ruthenium metal (Ru) in P6₃/mmc, interstitial chlorine at the prism-plane ⟨a⟩-type edge dislocation, b = 1/3⟨11-20⟩, line direction [0001], slip plane (1-100), one defect per 8.5 Å of dislocation line by GGA-PBEsol -> Cl nearest-neighbour distance in bulk 2.09 Å, Löwdin atomic charge on Cl (bulk) 0.61 e
tungsten (W) in Im-3m, interstitial chlorine atom at the 1/2⟨111⟩ screw dislocation, slip vector 1/2⟨111⟩, line sense along ⟨111⟩, one defect per 8.2 Å of dislocation length by GGA-PBEsol -> Cl nearest-neighbour distance in bulk 2.13 Å, Löwdin atomic charge on Cl (bulk) 0.62 e